Calculated properties

transition state of the gas-phase ligand exchange Pt(acac)2 + SiH(CH3)3 → PtH(acac) + Si(CH3)3(OC(CH3)(CHC(CH3)(O))), singlet path, step 1 of 2; acac: acetylacetonate | ωB97X-D3(BJ) | platinum–oxygen distance for the bond that the reaction cleaves 1.99 angstrom | MBO of the Pt–O bond that breaks in the reaction 0.78 | silicon–hydrogen distance for the bond that the reaction cleaves 1.52 angstrom | MBO of the Si–H bond that breaks in the reaction 0.70 | r_Pt–H (bond formed during the reaction) 1.86 angstrom | Mayer bond order for the platinum–hydrogen bond established in the course of the reaction 0.27